Relaxed structures from a DFT study of the etch step (*O)SiF3 + CH3F(g) → *OCH3 + SiF4(g) (CH3F breaking the last Si-O back bond; once the site has reacted with 2 HF) on amorphous SiO2 with 4.1 F per nm²

They can include metastable forms, forms that only their symmetry keeps from distorting, and reference structures, such as a clean host or a free molecule. Many lattices were held, and may come from another functional. Learned potentials proposed many of the starting structures, and made any amorphous part.

A slab (1 C, 9 F, 11 H, 54 O and 29 Si atoms), relaxed in r2SCAN+rVV10 with the first 34 atoms held:
104
Lattice="12.0481 0 0 -0.1842 12.0409 0 0 0 25" pbc="T T F"
H 6.495 8.504 6
H 1.397 2.37 6.221
H 5.891 4.253 6.189
H 11.44 11.547 6.235
O 0.269 11.591 6.618
O 0.771 2.226 6.933
O 8.161 3.645 7.092
H 10.633 4.226 7.212
Si 6.606 3.958 7.436
Si 6.571 8.685 7.449
Si 0.771 0.764 7.654
O 7.192 10.182 7.744
H 2.94 4.14 7.884
Si 9.444 3.98 8.027
O 5.941 2.668 8.148
O 7.549 7.546 8.092
O 5.076 8.57 8.086
O 2.237 0.405 8.21
O 6.488 5.182 8.481
O 9.145 0.083 8.704
O 11.695 0.874 8.784
O 9.067 5.368 8.81
O 3.884 10.753 8.875
O 9.703 2.679 8.951
Si 7.654 6.183 8.968
Si 7.948 10.878 9.001
Si 3.326 0.06 9.347
Si 10.2 1.178 9.301
Si 4.285 9.267 9.312
O 8.806 9.659 9.647
O 2.968 8.441 9.835
O 6.863 11.426 10.101
O 5.329 9.28 10.562
O 2.308 11.819 10.685
Si 2.941 4.273 9.351
O 2.978 5.87 9.497
Si 5.335 2.517 9.636
O 4.483 1.145 9.656
O 4.306 3.698 10.008
O 1.701 3.589 10.173
O 7.349 6.484 10.524
O 6.59 2.665 10.644
Si 2.873 7.025 10.594
O 10.258 1.04 10.905
Si 9.272 9.531 11.199
O 1.46 6.798 11.354
O 10.825 9.893 11.381
O 4.172 7.045 11.576
Si 1.265 3.257 11.715
Si 7.153 11.545 11.71
O 11.701 3.085 11.779
O 9.01 8.053 11.774
O 9.033 3.151 11.864
Si 5 8.41 11.93
Si 10.364 2.209 12.029
Si 7.523 2.557 11.957
Si 7.7 7.122 11.96
Si 2.043 0.279 12.144
O 8.395 10.582 12.057
O 7.743 0.983 12.181
O 2.007 1.902 12.225
O 0.346 11.799 12.313
O 6.441 7.985 12.526
O 1.684 4.524 12.66
Si 11.647 10.417 12.664
O 5.966 11.165 12.748
Si 1.229 6.079 12.791
O 4.037 9.248 12.916
O 8.06 5.971 13.02
O 0.62 9.234 13.06
O 6.778 3.261 13.202
O 11.74 6.137 13.339
O 2.765 11.595 13.267
O 10.399 1.498 13.476
F 4.49 2.082 13.593
F 4.608 4.612 13.555
O 2.029 7.053 13.838
O 10.664 10.851 13.889
Si 5.384 3.316 13.983
Si 3.431 10.302 13.988
Si 1.292 8.44 14.314
Si 6.058 11.292 14.383
Si 10.612 0.291 14.515
Si 8.559 5.694 14.519
F 9.119 4.223 14.578
O 6.636 0.71 14.927
Si 11.334 6.569 14.866
O 9.735 6.716 14.947
O 2.369 9.48 14.919
F 7.156 10.256 14.889
O 4.617 10.844 14.939
H 7.582 0.836 15.128
O 0.061 7.947 15.267
F 11.88 0.661 15.38
O 9.3 0.223 15.473
F 5.596 3.375 15.527
F 7.329 5.829 15.477
H 8.852 11.374 15.741
F 11.816 5.427 15.839
H 10.554 3.286 16.824
H 8.81 2.908 17.016
F 9.342 4.844 17.283
C 9.651 3.487 17.403
H 9.815 3.267 18.459

A slab (1 C, 9 F, 11 H, 54 O and 29 Si atoms), relaxed in r2SCAN+rVV10 with the first 34 atoms held:
104
Lattice="12.0481 0 0 -0.1842 12.0409 0 0 0 25" pbc="T T F"
H 6.495 8.504 6
H 1.397 2.37 6.221
H 5.891 4.253 6.189
H 11.44 11.547 6.235
O 0.269 11.591 6.618
O 0.771 2.226 6.933
O 8.161 3.645 7.092
H 10.633 4.226 7.212
Si 6.606 3.958 7.436
Si 6.571 8.685 7.449
Si 0.771 0.764 7.654
O 7.192 10.182 7.744
H 2.94 4.14 7.884
Si 9.444 3.98 8.027
O 5.941 2.668 8.148
O 7.549 7.546 8.092
O 5.076 8.57 8.086
O 2.237 0.405 8.21
O 6.488 5.182 8.481
O 9.145 0.083 8.704
O 11.695 0.874 8.784
O 9.067 5.368 8.81
O 3.884 10.753 8.875
O 9.703 2.679 8.951
Si 7.654 6.183 8.968
Si 7.948 10.878 9.001
Si 3.326 0.06 9.347
Si 10.2 1.178 9.301
Si 4.285 9.267 9.312
O 8.806 9.659 9.647
O 2.968 8.441 9.835
O 6.863 11.426 10.101
O 5.329 9.28 10.562
O 2.308 11.819 10.685
Si 2.936 4.274 9.351
O 2.972 5.871 9.499
Si 5.333 2.519 9.638
O 4.484 1.145 9.655
O 4.302 3.699 10.006
O 1.695 3.593 10.176
O 7.345 6.487 10.523
Si 2.87 7.026 10.596
O 6.578 2.675 10.658
O 10.26 1.032 10.903
Si 9.275 9.531 11.198
O 1.46 6.798 11.364
O 10.83 9.883 11.37
O 4.169 7.047 11.576
Si 1.26 3.258 11.717
Si 7.155 11.546 11.711
O 9.042 3.142 11.845
O 11.698 3.081 11.786
O 9.006 8.054 11.778
Si 4.995 8.413 11.928
Si 10.367 2.195 12.035
Si 7.533 2.559 11.957
Si 7.693 7.128 11.958
Si 2.04 0.282 12.142
O 8.4 10.584 12.055
O 7.737 0.984 12.182
O 2 1.903 12.223
O 0.346 11.796 12.302
O 6.435 7.987 12.529
O 1.684 4.523 12.665
Si 11.654 10.412 12.651
Si 1.235 6.078 12.802
O 5.972 11.165 12.755
O 4.03 9.254 12.91
O 8.041 5.971 13.018
O 0.642 9.233 13.034
O 6.822 3.276 13.223
F 4.509 2.117 13.349
O 2.768 11.606 13.268
F 4.64 4.653 13.355
O 11.75 6.133 13.364
O 10.392 1.469 13.471
O 2.033 7.056 13.848
Si 5.353 3.346 13.853
O 10.674 10.827 13.876
Si 3.43 10.31 13.983
Si 1.298 8.452 14.303
F 9.417 4.25 14.391
Si 8.659 5.625 14.45
Si 6.048 11.318 14.388
Si 10.596 0.262 14.519
O 6.55 0.75 14.928
Si 11.339 6.598 14.878
O 9.732 6.733 14.944
O 2.369 9.49 14.917
F 7.154 10.297 14.915
O 4.616 10.838 14.939
H 7.455 1.003 15.178
O 0.059 7.983 15.257
F 11.865 0.642 15.377
F 5.357 3.391 15.413
O 9.289 0.142 15.464
F 7.496 5.529 15.499
H 8.771 11.284 15.576
F 11.796 5.497 15.908
F 8.086 2.696 16.213
H 6.58 2.131 17.444
C 7.486 2.737 17.475
H 7.24 3.776 17.698
H 8.197 2.339 18.2

A slab (1 C, 9 F, 11 H, 54 O and 29 Si atoms), relaxed in r2SCAN+rVV10 with the first 34 atoms held:
104
Lattice="12.0481 0 0 -0.1842 12.0409 0 0 0 25" pbc="T T F"
H 6.495 8.504 6
H 1.397 2.37 6.221
H 5.891 4.253 6.189
H 11.44 11.547 6.235
O 0.269 11.591 6.618
O 0.771 2.226 6.933
O 8.161 3.645 7.092
H 10.633 4.226 7.212
Si 6.606 3.958 7.436
Si 6.571 8.685 7.449
Si 0.771 0.764 7.654
O 7.192 10.182 7.744
H 2.94 4.14 7.884
Si 9.444 3.98 8.027
O 5.941 2.668 8.148
O 7.549 7.546 8.092
O 5.076 8.57 8.086
O 2.237 0.405 8.21
O 6.488 5.182 8.481
O 9.145 0.083 8.704
O 11.695 0.874 8.784
O 9.067 5.368 8.81
O 3.884 10.753 8.875
O 9.703 2.679 8.951
Si 7.654 6.183 8.968
Si 7.948 10.878 9.001
Si 3.326 0.06 9.347
Si 10.2 1.178 9.301
Si 4.285 9.267 9.312
O 8.806 9.659 9.647
O 2.968 8.441 9.835
O 6.863 11.426 10.101
O 5.329 9.28 10.562
O 2.308 11.819 10.685
Si 2.942 4.274 9.351
O 2.979 5.87 9.498
Si 5.335 2.517 9.636
O 4.483 1.145 9.656
O 4.308 3.698 10.008
O 1.702 3.59 10.174
O 7.348 6.485 10.523
O 6.59 2.663 10.644
Si 2.873 7.025 10.595
O 10.257 1.04 10.905
Si 9.272 9.53 11.199
O 1.459 6.798 11.355
O 10.825 9.894 11.38
O 4.171 7.046 11.577
Si 1.265 3.258 11.715
Si 7.153 11.545 11.71
O 11.701 3.086 11.775
O 9.01 8.052 11.773
O 9.034 3.151 11.865
Si 5.001 8.411 11.93
Si 10.365 2.209 12.029
Si 7.524 2.556 11.957
Si 7.7 7.121 11.96
Si 2.042 0.28 12.144
O 8.394 10.58 12.057
O 7.745 0.982 12.181
O 2.006 1.902 12.225
O 0.345 11.8 12.312
O 6.441 7.984 12.526
O 1.681 4.525 12.661
Si 11.646 10.418 12.663
O 5.965 11.167 12.749
Si 1.227 6.08 12.792
O 4.038 9.249 12.917
O 8.06 5.967 13.016
O 0.62 9.235 13.058
O 6.778 3.261 13.202
O 11.737 6.137 13.34
O 2.764 11.595 13.267
O 10.404 1.499 13.476
F 4.6 4.604 13.528
F 4.492 2.075 13.581
O 2.026 7.053 13.839
O 10.664 10.851 13.888
Si 5.378 3.314 13.971
Si 3.43 10.303 13.989
Si 1.29 8.441 14.314
Si 6.055 11.296 14.384
Si 10.612 0.291 14.515
Si 8.557 5.693 14.517
F 9.126 4.225 14.582
O 6.632 0.715 14.928
Si 11.327 6.574 14.865
O 9.728 6.723 14.942
O 2.368 9.48 14.919
F 7.155 10.262 14.892
O 4.616 10.846 14.939
H 7.578 0.843 15.126
O 0.057 7.951 15.265
F 11.879 0.658 15.383
O 9.297 0.225 15.469
F 5.576 3.382 15.517
F 7.322 5.822 15.47
H 8.844 11.376 15.73
F 11.804 5.434 15.842
H 10.564 3.339 16.913
H 8.828 2.931 17.119
F 9.316 4.891 17.285
C 9.654 3.549 17.477
H 9.818 3.391 18.544

A slab (1 C, 5 F, 11 H, 54 O and 28 Si atoms), relaxed in r2SCAN+rVV10 with the first 34 atoms held:
99
Lattice="12.0481 0 0 -0.1842 12.0409 0 0 0 25" pbc="T T F"
H 6.495 8.504 6
H 1.397 2.37 6.221
H 5.891 4.253 6.189
H 11.44 11.547 6.235
O 0.269 11.591 6.618
O 0.771 2.226 6.933
O 8.161 3.645 7.092
H 10.633 4.226 7.212
Si 6.606 3.958 7.436
Si 6.571 8.685 7.449
Si 0.771 0.764 7.654
O 7.192 10.182 7.744
H 2.94 4.14 7.884
Si 9.444 3.98 8.027
O 5.941 2.668 8.148
O 7.549 7.546 8.092
O 5.076 8.57 8.086
O 2.237 0.405 8.21
O 6.488 5.182 8.481
O 9.145 0.083 8.704
O 11.695 0.874 8.784
O 9.067 5.368 8.81
O 3.884 10.753 8.875
O 9.703 2.679 8.951
Si 7.654 6.183 8.968
Si 7.948 10.878 9.001
Si 3.326 0.06 9.347
Si 10.2 1.178 9.301
Si 4.285 9.267 9.312
O 8.806 9.659 9.647
O 2.968 8.441 9.835
O 6.863 11.426 10.101
O 5.329 9.28 10.562
O 2.308 11.819 10.685
Si 2.944 4.269 9.35
O 2.966 5.867 9.498
Si 5.343 2.517 9.639
O 4.478 1.15 9.659
O 4.314 3.704 10.002
O 1.713 3.575 10.18
O 7.352 6.492 10.522
O 6.595 2.655 10.642
Si 2.868 7.024 10.592
O 10.263 1.039 10.904
Si 9.277 9.544 11.198
O 1.457 6.796 11.36
O 10.832 9.906 11.373
O 4.172 7.035 11.572
Si 1.285 3.247 11.725
Si 7.156 11.558 11.713
O 11.724 3.065 11.794
O 9.011 8.067 11.779
O 9.045 3.145 11.881
Si 5 8.406 11.924
Si 10.371 2.201 12.038
Si 7.516 2.581 11.978
Si 7.705 7.13 11.958
O 8.407 10.601 12.053
Si 2.061 0.278 12.15
O 7.726 0.995 12.193
O 2.055 1.904 12.245
O 0.367 11.8 12.331
O 6.436 7.979 12.527
H 4.904 4.038 12.688
O 1.714 4.524 12.661
Si 11.652 10.42 12.663
Si 1.234 6.073 12.797
O 5.976 11.149 12.753
O 4.022 9.235 12.903
O 8.064 5.977 13.014
O 0.626 9.227 13.04
O 6.795 3.338 13.197
H 4.947 2.354 13.296
O 2.808 11.61 13.268
C 5.377 3.356 13.401
O 11.75 6.108 13.359
O 10.422 1.481 13.476
O 2.031 7.052 13.841
O 10.672 10.839 13.889
Si 3.44 10.292 13.985
Si 1.289 8.443 14.304
H 5.196 3.703 14.418
Si 6.067 11.272 14.391
Si 10.611 0.278 14.524
Si 8.574 5.665 14.495
F 9.2 4.224 14.58
Si 11.331 6.571 14.874
O 9.729 6.711 14.947
O 2.361 9.486 14.909
F 7.179 10.246 14.888
O 4.634 10.791 14.942
O 6.567 0.695 14.953
H 7.5 0.923 15.089
O 0.054 7.957 15.253
F 11.878 0.635 15.395
O 9.284 0.22 15.453
F 7.381 5.754 15.505
H 8.812 11.379 15.718
F 11.793 5.463 15.893

A slab (1 C, 5 F, 11 H, 54 O and 28 Si atoms), relaxed in r2SCAN+rVV10 with the first 34 atoms held:
99
Lattice="12.0481 0 0 -0.1842 12.0409 0 0 0 25" pbc="T T F"
H 6.495 8.504 6
H 1.397 2.37 6.221
H 5.891 4.253 6.189
H 11.44 11.547 6.235
O 0.269 11.591 6.618
O 0.771 2.226 6.933
O 8.161 3.645 7.092
H 10.633 4.226 7.212
Si 6.606 3.958 7.436
Si 6.571 8.685 7.449
Si 0.771 0.764 7.654
O 7.192 10.182 7.744
H 2.94 4.14 7.884
Si 9.444 3.98 8.027
O 5.941 2.668 8.148
O 7.549 7.546 8.092
O 5.076 8.57 8.086
O 2.237 0.405 8.21
O 6.488 5.182 8.481
O 9.145 0.083 8.704
O 11.695 0.874 8.784
O 9.067 5.368 8.81
O 3.884 10.753 8.875
O 9.703 2.679 8.951
Si 7.654 6.183 8.968
Si 7.948 10.878 9.001
Si 3.326 0.06 9.347
Si 10.2 1.178 9.301
Si 4.285 9.267 9.312
O 8.806 9.659 9.647
O 2.968 8.441 9.835
O 6.863 11.426 10.101
O 5.329 9.28 10.562
O 2.308 11.819 10.685
Si 2.945 4.265 9.349
O 2.968 5.863 9.494
Si 5.341 2.514 9.635
O 4.482 1.148 9.659
O 4.32 3.705 10.001
O 1.721 3.562 10.179
O 7.335 6.474 10.523
O 6.606 2.658 10.633
Si 2.864 7.021 10.586
O 10.257 1.034 10.903
Si 9.238 9.533 11.214
O 1.45 6.792 11.346
O 10.779 9.923 11.419
O 4.171 7.027 11.564
Si 1.291 3.234 11.725
Si 7.12 11.557 11.713
O 11.73 3.054 11.788
O 9.001 8.039 11.771
O 9.055 3.139 11.873
Si 4.993 8.402 11.923
Si 10.382 2.185 12.048
Si 7.537 2.561 11.952
Si 7.692 7.114 11.958
O 8.307 10.534 12.078
Si 2.049 0.264 12.153
O 7.752 0.984 12.21
O 2.06 1.893 12.247
H 5.497 4.622 12.242
O 0.351 11.795 12.305
O 6.428 7.967 12.528
O 1.718 4.52 12.649
Si 11.618 10.44 12.696
O 5.86 11.268 12.692
Si 1.225 6.066 12.782
O 4.017 9.22 12.906
O 8.033 5.946 13.011
H 4.67 3.262 13.052
C 5.505 3.966 13.113
O 0.587 9.237 13.069
O 6.752 3.243 13.201
O 11.739 6.094 13.339
O 2.78 11.574 13.268
O 10.411 1.482 13.485
O 2.017 7.049 13.823
O 10.663 10.893 13.924
H 5.411 4.558 14.023
Si 3.424 10.267 13.994
H 6.306 1.879 14.259
Si 1.268 8.43 14.308
Si 5.826 11.656 14.293
Si 8.552 5.664 14.501
Si 10.746 0.345 14.59
O 5.78 1.152 14.641
F 9.126 4.205 14.605
Si 11.324 6.54 14.861
O 9.723 6.691 14.928
O 2.357 9.453 14.919
O 4.625 10.792 14.931
F 7.19 11.124 14.922
F 0.123 0.707 15.172
O 0.049 7.915 15.262
F 7.35 5.8 15.499
H 8.689 11.932 15.704
O 9.707 0.365 15.804
F 11.771 5.407 15.857

A slab (1 C, 5 F, 11 H, 54 O and 28 Si atoms), relaxed in r2SCAN+rVV10 with the first 34 atoms held:
99
Lattice="12.0481 0 0 -0.1842 12.0409 0 0 0 25" pbc="T T F"
H 6.495 8.504 6
H 1.397 2.37 6.221
H 5.891 4.253 6.189
H 11.44 11.547 6.235
O 0.269 11.591 6.618
O 0.771 2.226 6.933
O 8.161 3.645 7.092
H 10.633 4.226 7.212
Si 6.606 3.958 7.436
Si 6.571 8.685 7.449
Si 0.771 0.764 7.654
O 7.192 10.182 7.744
H 2.94 4.14 7.884
Si 9.444 3.98 8.027
O 5.941 2.668 8.148
O 7.549 7.546 8.092
O 5.076 8.57 8.086
O 2.237 0.405 8.21
O 6.488 5.182 8.481
O 9.145 0.083 8.704
O 11.695 0.874 8.784
O 9.067 5.368 8.81
O 3.884 10.753 8.875
O 9.703 2.679 8.951
Si 7.654 6.183 8.968
Si 7.948 10.878 9.001
Si 3.326 0.06 9.347
Si 10.2 1.178 9.301
Si 4.285 9.267 9.312
O 8.806 9.659 9.647
O 2.968 8.441 9.835
O 6.863 11.426 10.101
O 5.329 9.28 10.562
O 2.308 11.819 10.685
Si 2.938 4.269 9.35
O 2.964 5.866 9.499
Si 5.341 2.518 9.639
O 4.478 1.149 9.659
O 4.309 3.703 10
O 1.708 3.576 10.182
O 7.355 6.495 10.523
O 6.588 2.664 10.646
Si 2.868 7.024 10.593
O 10.262 1.036 10.904
Si 9.28 9.547 11.197
O 1.458 6.797 11.362
O 10.837 9.904 11.369
O 4.172 7.035 11.572
Si 1.283 3.245 11.728
Si 7.158 11.56 11.711
O 11.723 3.057 11.804
O 9.01 8.072 11.782
O 9.044 3.142 11.877
Si 5.001 8.406 11.924
Si 10.366 2.195 12.041
Si 7.512 2.586 11.98
Si 7.707 7.133 11.958
O 8.415 10.611 12.049
Si 2.063 0.279 12.15
O 7.715 0.999 12.191
O 2.057 1.905 12.246
O 0.368 11.802 12.332
O 6.437 7.978 12.528
H 4.867 3.762 12.552
O 1.711 4.523 12.662
Si 11.657 10.419 12.659
Si 1.233 6.073 12.798
O 5.981 11.141 12.752
O 4.024 9.234 12.904
O 8.069 5.979 13.014
O 0.633 9.229 13.036
O 6.81 3.357 13.2
O 2.809 11.608 13.268
C 5.401 3.424 13.445
O 11.749 6.111 13.36
O 10.403 1.471 13.478
H 5.023 2.45 13.768
O 2.03 7.05 13.844
O 10.674 10.831 13.886
Si 3.442 10.293 13.985
H 5.245 4.145 14.248
Si 1.291 8.444 14.303
Si 6.076 11.26 14.39
Si 10.615 0.269 14.523
F 9.244 4.218 14.55
Si 8.591 5.648 14.486
Si 11.332 6.574 14.875
O 2.365 9.485 14.91
F 7.179 10.223 14.883
O 4.637 10.795 14.941
O 6.599 0.678 14.954
O 9.73 6.706 14.953
H 7.536 0.88 15.113
O 0.052 7.962 15.251
F 11.894 0.632 15.374
O 9.302 0.199 15.472
F 7.399 5.699 15.502
H 8.841 11.355 15.739
F 11.802 5.469 15.895

A slab (1 C, 5 F, 11 H, 54 O and 28 Si atoms), relaxed in r2SCAN+rVV10 with the first 34 atoms held:
99
Lattice="12.0481 0 0 -0.1842 12.0409 0 0 0 25" pbc="T T F"
H 6.495 8.504 6
H 1.397 2.37 6.221
H 5.891 4.253 6.189
H 11.44 11.547 6.236
O 0.269 11.59 6.618
O 0.771 2.226 6.933
O 8.161 3.645 7.092
H 10.634 4.226 7.212
Si 6.606 3.958 7.436
Si 6.571 8.685 7.449
Si 0.771 0.764 7.654
O 7.192 10.182 7.744
H 2.94 4.14 7.884
Si 9.444 3.98 8.027
O 5.941 2.668 8.148
O 7.549 7.546 8.092
O 5.076 8.57 8.086
O 2.237 0.405 8.21
O 6.488 5.182 8.481
O 9.145 0.083 8.704
O 11.695 0.874 8.784
O 9.067 5.368 8.81
O 3.884 10.753 8.875
O 9.703 2.679 8.951
Si 7.654 6.183 8.968
Si 7.948 10.878 9
Si 3.326 0.06 9.346
Si 10.2 1.178 9.301
Si 4.285 9.267 9.312
O 8.806 9.659 9.647
O 2.968 8.441 9.835
O 6.863 11.426 10.101
O 5.329 9.28 10.562
O 2.308 11.819 10.685
Si 2.943 4.269 9.35
O 2.967 5.866 9.498
Si 5.342 2.517 9.64
O 4.478 1.149 9.66
O 4.313 3.703 10.003
O 1.712 3.575 10.181
O 7.353 6.492 10.522
O 6.595 2.657 10.642
Si 2.869 7.023 10.592
O 10.261 1.04 10.904
Si 9.277 9.544 11.198
O 1.458 6.796 11.358
O 10.833 9.905 11.371
O 4.172 7.034 11.572
Si 1.284 3.247 11.725
Si 7.157 11.558 11.712
O 11.723 3.063 11.796
O 9.011 8.067 11.78
O 9.043 3.147 11.884
Si 5 8.406 11.924
Si 10.368 2.201 12.039
Si 7.514 2.581 11.979
Si 7.706 7.13 11.958
O 8.409 10.602 12.052
Si 2.061 0.278 12.15
O 7.724 0.995 12.192
O 2.054 1.904 12.245
O 0.367 11.8 12.332
O 6.437 7.978 12.528
H 4.868 3.934 12.662
O 1.711 4.523 12.661
Si 11.652 10.419 12.661
Si 1.232 6.073 12.794
O 5.977 11.147 12.754
O 4.023 9.235 12.904
O 8.066 5.976 13.014
O 0.626 9.227 13.039
O 6.789 3.336 13.197
O 2.808 11.609 13.268
H 4.981 2.292 13.372
C 5.372 3.314 13.41
O 11.746 6.112 13.35
O 10.413 1.48 13.477
O 2.029 7.049 13.841
O 10.671 10.837 13.887
Si 3.44 10.292 13.985
Si 1.289 8.441 14.302
H 5.183 3.717 14.405
Si 6.071 11.265 14.392
Si 10.615 0.277 14.522
Si 8.564 5.669 14.5
F 9.168 4.221 14.603
Si 11.329 6.569 14.868
O 9.728 6.706 14.947
O 2.362 9.484 14.909
F 7.178 10.234 14.886
O 4.634 10.792 14.942
O 6.585 0.684 14.958
H 7.521 0.899 15.099
O 0.053 7.953 15.251
F 11.893 0.637 15.377
O 9.298 0.218 15.465
F 7.368 5.785 15.505
H 8.833 11.377 15.738
F 11.796 5.454 15.878

A slab (1 C, 5 F, 11 H, 54 O and 28 Si atoms), relaxed in r2SCAN+rVV10 with the first 34 atoms held:
99
Lattice="12.0481 0 0 -0.1842 12.0409 0 0 0 25" pbc="T T F"
H 6.495 8.504 6
H 1.397 2.37 6.221
H 5.891 4.253 6.189
H 11.44 11.547 6.235
O 0.269 11.591 6.618
O 0.771 2.226 6.933
O 8.161 3.645 7.092
H 10.633 4.226 7.212
Si 6.606 3.958 7.436
Si 6.571 8.685 7.449
Si 0.771 0.764 7.654
O 7.192 10.182 7.744
H 2.94 4.14 7.884
Si 9.444 3.98 8.027
O 5.941 2.668 8.148
O 7.549 7.546 8.092
O 5.076 8.57 8.086
O 2.237 0.405 8.21
O 6.488 5.182 8.481
O 9.145 0.083 8.704
O 11.695 0.874 8.784
O 9.067 5.368 8.81
O 3.884 10.753 8.875
O 9.703 2.679 8.951
Si 7.654 6.183 8.968
Si 7.948 10.878 9.001
Si 3.326 0.06 9.347
Si 10.2 1.178 9.301
Si 4.285 9.267 9.312
O 8.806 9.659 9.647
O 2.968 8.441 9.835
O 6.863 11.426 10.101
O 5.329 9.28 10.562
O 2.308 11.819 10.685
Si 2.945 4.269 9.351
O 2.97 5.867 9.499
Si 5.343 2.517 9.64
O 4.478 1.15 9.66
O 4.315 3.703 10.004
O 1.713 3.577 10.181
O 7.351 6.493 10.522
O 6.598 2.654 10.64
Si 2.868 7.024 10.593
O 10.262 1.039 10.904
Si 9.277 9.542 11.198
O 1.456 6.795 11.359
O 10.832 9.905 11.37
O 4.171 7.036 11.574
Si 1.285 3.248 11.725
Si 7.157 11.558 11.712
O 11.725 3.062 11.797
O 9.011 8.065 11.78
O 9.046 3.147 11.881
Si 5 8.407 11.925
Si 10.371 2.2 12.039
Si 7.518 2.58 11.976
Si 7.705 7.129 11.958
Si 2.059 0.279 12.149
O 8.405 10.599 12.053
O 7.729 0.995 12.189
O 2.056 1.905 12.245
O 0.363 11.804 12.328
O 6.437 7.98 12.527
O 1.711 4.524 12.662
Si 11.652 10.422 12.659
Si 1.23 6.074 12.796
O 5.974 11.154 12.752
H 4.917 4.148 12.866
O 4.025 9.237 12.905
O 8.062 5.973 13.012
O 0.629 9.233 13.036
H 4.928 2.375 13.093
O 6.796 3.334 13.196
O 2.803 11.609 13.267
C 5.38 3.321 13.412
O 11.745 6.11 13.355
O 10.416 1.48 13.478
O 2.025 7.053 13.841
O 10.669 10.837 13.884
Si 3.439 10.294 13.985
Si 1.286 8.446 14.301
Si 6.065 11.28 14.39
Si 10.609 0.275 14.523
H 5.208 3.438 14.481
Si 8.571 5.66 14.494
F 9.197 4.22 14.582
O 6.571 0.703 14.949
Si 11.325 6.575 14.87
O 9.723 6.708 14.946
O 2.361 9.485 14.909
F 7.175 10.253 14.889
O 4.631 10.8 14.941
H 7.506 0.921 15.094
O 0.046 7.963 15.246
F 11.882 0.63 15.387
O 9.287 0.214 15.459
F 7.377 5.747 15.504
H 8.808 11.372 15.713
F 11.792 5.471 15.891
